Calculated properties

PET-OMat-S (machine-learned potential) gives Pb4ZnCdSn2Te8 [I4/mmm] (remark: doubtful: the cell and its end members may not have kept one structure) an excess enthalpy over a mechanical mixture of P4/mmm Pb₂CdSnTe₄ and P4/mmm Pb₂ZnSnTe₄ of -3.633 meV per atom.